Computed values

Task: estimate the AM05 result for cubic Mg3BeSe4 in P-43m (remark: doubtful: it includes the strain energy of another functional's geometry).
Answer: mixing enthalpy with respect to F-43m MgSe and F-43m BeSe 44.91 meV/atom

Task: estimate the HSE06 hybrid DFT result for cubic MgBe3Se4 in P-43m (remark: doubtful: it includes the strain energy of another functional's geometry).
Answer: mixing enthalpy with respect to F-43m MgSe and F-43m BeSe 77.06 meV/atom

Task: estimate the RPA@r2SCAN result for tetragonal MgBeSe2 in P-4m2 (remark: doubtful: the cell and its end members may not have kept one structure).
Answer: mixing enthalpy with respect to F-43m MgSe and F-43m BeSe 79.83 meV/atom